tetragonal SnIn2Ti5 (I4/mmm) | DFT (r2SCAN) | Fermi-level DOS including spin-orbit effects: 0.61 per eV per atom
monoclinic CuSbP2O8 (P21/m) | r2SCAN shifted to the HSE06 gap | refractive index n at 4° from [010] (λ = 589 nm): 0.09 | principal index of refraction at λ = 589 nm with vibration direction 38° from c: 1.43 | index of refraction at 589 nm along a principal axis tilted 43° from a: 1.67
orthorhombic Co2SrSbN (Cmcm) | DFT (r2SCAN) | shear modulus of elasticity: 48.3 GPa | Young's modulus: 116 GPa | Poisson ratio: 0.20 | density ρ: 6.72 g/cm^3 | inverse volume compressibility: 63.3 GPa | elastic anisotropy index Aᵁ: 0.25
tetragonal Al2Cu4Pa (I4/mmm) | DFT (r2SCAN) | bare Drude plasma energy: 3.15 eV | minimum unscreened plasma energy over polarizations: 2.50 eV | energy of the lowest-lying plasmon: 15.33 eV | solar absorptance of an opaque sample: 42 % | daylight transmittance of a 10 nm film: 18 % | hyperbolic bandwidth: 0.00 eV
trigonal Al2AuNi3Hf2 (P3m1) | DFT (r2SCAN) | C11: 286 GPa | C12: 117 GPa | C13: 101 GPa | C33: 293 GPa | C44: 81.9 GPa | C14: 8.0 GPa
MgTi4GaN2 (P-6m2) | DFT (r2SCAN) | imaginary part of the interband dielectric function at 3 eV: 12 | imaginary part of the interband dielectric function at 5 eV: 11
Ca8MgCu2 (C2/m) | DFT (r2SCAN) | electric field gradient V_zz at Mg: -0.89 ×10²¹ V/m² | asymmetry parameter of the electric field gradient at Mg: 0.31 | Mg quadrupolar coupling constant C_Q (absolute value): 4.30 MHz | highest Mg NQR frequency: 1.27 MHz | electric field gradient V_zz at Cu: -0.57 ×10²¹ V/m² | asymmetry parameter of the electric field gradient at Cu: 0.92
rhombohedral TiCr2NiO6 (R3) | r2SCAN+U | shear modulus of elasticity: 106 GPa | Young's modulus: 275 GPa | Poisson ratio: 0.29 | density ρ: 5.14 g/cm^3 | inverse volume compressibility: 220 GPa | elastic anisotropy index Aᵁ: 0.05